Computed values

| formula | space group | system | functional | remark | formation enthalpy [eV/atom] |
|---|---|---|---|---|---|
| Ag$_{4}$AuPt | P-3m1 | superlattice with 1/1 periodicity | r2SCAN | - | -0.04 |
| CuGa$_{2}$Hf$_{2}$ZnZr$_{2}$ | R-3m | superlattice with 2/2 periodicity | LDA | doubtful: it includes the strain energy of another functional's geometry | -0.33 |